DFT results

FeSi-type osmium monosilicide, electrons as charge carriers | HSE06 + spin-orbit coupling | Seebeck coefficient at 600 K (doping 1e+18 per cm³) -649 μV/K | Seebeck coefficient at 600 K (doping 1e+19 per cm³) -570 μV/K | Seebeck coefficient at 600 K (doping 1e+20 per cm³) -374 μV/K | Seebeck coefficient at 600 K (doping 1e+21 per cm³) -184 μV/K
Bi2GeSe4 (space group R3m) | r2SCAN+rVV10 | energy of formation -0.34 eV/atom
Ba2MgBi2 (space group Ibam), holes | r2SCAN + spin-orbit coupling (remark: The undoped crystal's own electrons and holes change the coefficient by 10 μV/K or more up to 10¹⁸ per cm³ at 600 K and up to 10¹⁹ at 900 K, and the second set's often at heavier doping and lower temperature too. Those values hang on the gap, and on giving electrons and holes the same relaxation time. r2SCAN usually makes a gap too narrow. HSE06 gives these bands a gap of 0.51 eV) | highest power factor over relaxation time (with a coefficient of at least 100 microvolt per K, 300 K) 5.8 ×10¹⁰ W/(m K² s)
RbEuI3 (space group Cmcm, no. 63) | r2SCAN+rVV10 | rms displacement at 298 K (Rb, a) 0.168 Å | rms displacement at 298 K (Rb, b) 0.211 Å | rms displacement at 298 K (Rb, c) 0.202 Å | rms displacement at 298 K (Eu, a) 0.137 Å | rms displacement at 298 K (Eu, b) 0.160 Å | rms displacement at 298 K (Eu, c) 0.152 Å
LiVPO4 (space group Cmcm), at 300 K | r2SCAN+U | frequency below which heat is carried in 100 nm grains (50%) 125 cm-1 | frequency below which heat is carried in 100 nm grains (90%) 233 cm-1
LiSr2NH2 (space group Pnma, no. 62), hole carriers | r2SCAN + spin-orbit coupling (remark: The holes are so heavy that they may hop rather than move in bands, which the calculation assumes) | Seebeck coefficient at 600 K (doping 1e+18 per cm³) 865 μV/K | Seebeck coefficient at 600 K (doping 1e+19 per cm³) 666 μV/K | Seebeck coefficient at 600 K (doping 1e+20 per cm³) 468 μV/K | Seebeck coefficient at 600 K (doping 1e+21 per cm³) 267 μV/K
InGeS3 (space group C2/m) | r2SCAN + spin-orbit coupling (remark: The undoped crystal's own electrons and holes change the coefficient by 10 μV/K or more up to 10¹⁹ per cm³ at 900 K, and the second set's often at heavier doping and lower temperature too. Those values hang on the gap, and on giving electrons and holes the same relaxation time. r2SCAN usually makes a gap too narrow. HSE06 gives these bands a gap of 1.41 eV) | undoped Seebeck coefficient (600 K) -517 μV/K | undoped Seebeck coefficient (900 K) -384 μV/K
Sc8C3N (space group R-3m) | r²SCAN | resistivity at 300 K (a) 22 μΩ cm | resistivity at 300 K (c) 110 μΩ cm